AlGaAs2O8 (I-4m2) | MACE-MPA-0 (machine-learned potential) (remark: doubtful: the cell and its end members may not have kept one structure) | GaAsO₄–AlAsO₄ mixing energy (I41/amd endmembers as reference): 2.660 meV atom⁻¹